LAK on r2SCAN geometries gives an In atom (bonded to 5 O; 2.81 Å from the defect) at interstitial H (charge +1; as a hydroxyl; nearest metals In at 2.5 Å, In at 2.6 Å, In at 2.8 Å, In at 2.9 Å and In at 2.9 Å) in non-crystalline In-Ga oxide of metal composition In:Ga = 3:1 (remark: such values missed their lab check, which had only other elements; a learned potential made the glass) a ¹¹⁵In quadrupolar coupling constant C_Q of 161 MHz.
r²SCAN predicts that an In atom (neighbours O at 2.04, 2.05, 2.05 and 2.16 Å; nearest metal Zn at 3.21 Å; 2.32 Å from the defect) at an O vacancy (charge +2; the missing O was bonded to 3 In and 1 Ga; nearest metals Ga at 2.1 Å, In at 2.3 Å, In at 2.6 Å, In at 2.6 Å and Ga at 3.3 Å) in InGaZnO$_4$ in a low-density amorphous state at 5.53 g/cm³ (remark: such values missed their lab check, which had only other elements; a learned potential made the glass; includes a lasting rearrangement of the glass) has a ¹¹⁵In quadrupolar coupling constant C_Q of -237 MHz and an electric-field-gradient (EFG) asymmetry η of 0.79.
LAK on r2SCAN geometries predicts that an In atom (bonded to 5 O; 3.34 Å from the defect) at interstitial H (charge -1; as a hydroxyl; nearest metals In at 2.7 Å, In at 2.7 Å, Ga at 2.9 Å, In at 3.0 Å and In at 3.0 Å) in non-crystalline In-Ga oxide of metal composition In:Ga = 1:1 (remark: such values missed their lab check, which had only other elements; a learned potential made the glass; metals trap two of the electrons, and in HSE06 such forms are almost never as stable as charge +1) has a ¹¹⁵In quadrupolar coupling constant C_Q of 134 MHz.
LAK on r2SCAN geometries predicts that an In atom (neighbours O at 2.11, 2.21, 2.22, 2.34 and 2.46 Å; H at 1.84 Å; nearest metal In at 3.36 Å; 1.84 Å from the defect) at an O vacancy holding two H (charge 0; as two H on metals; the missing O was bonded to 3 In; nearest metals In at 1.7 Å, In at 2.3 Å, In at 2.3 Å, In at 3.1 Å and In at 3.6 Å) in amorphous 10:1:1 indium-gallium-zinc oxide (remark: such values missed their lab check, which had only other elements; a learned potential made the glass; the sign means little, as η is near 1) has a ¹¹⁵In quadrupolar coupling constant C_Q of -257 MHz and an electric-field-gradient (EFG) asymmetry η of 0.90.